DFT results

Calculations on an Al vacancy complexed with a Zn dopant on an Al site (V_Al–Zn_Al) in AlN (charge -1, spin 3/2, about Cs symmetry, nucleus: N with 3 Al at 1.84 Å, 3.24 Å from the atom with the most spin) with DFT-HSE06 yield a smallest-magnitude principal value of the ¹⁴N hyperfine tensor of 3.89 MHz, a principal component of A(¹⁴N) with the second-largest magnitude of 3.97 MHz, a ¹⁴N HFC tensor principal value of greatest magnitude of 19.7 MHz and a core spin-polarisation contribution to the ¹⁴N Fermi contact term of -5.46 MHz. With DFT-HSE06, we obtain for a Ca dopant on a Ga site complexed with a Ca dopant on a Ga site (Ca_Ga–Ca_Ga) in GaN (charge -1, spin 1/2, about Cs symmetry, nucleus: N with 2 Ga at 1.91 Å and 2 Ca at 2.24 to 2.29 Å, with the most spin) a smallest-magnitude principal value of the ¹⁴N hyperfine tensor of -15.0 MHz, a principal component of A(¹⁴N) with the second-largest magnitude of -15.1 MHz, a ¹⁴N HFC tensor principal value of greatest magnitude of 97.2 MHz and a core spin-polarisation contribution to the ¹⁴N Fermi contact term of -37.7 MHz.